compound	space group	functional	average QTAIM atomic volume of Ca [Å^3]	average QTAIM atomic volume of Pd [Å^3]	average QTAIM atomic volume of Sn [Å^3]
Sn₂Pd₃Ca₂	R3m	r2SCAN	13.0	23.0	27.3